DFT results

Within GGA-PBEsol, the (101) surface of Hf4MoGe3 (space group I4/mcm) (7.0 Å film) is found to have a density of states within about 0.2 eV of the Fermi level of 0.768 states/eV per atom.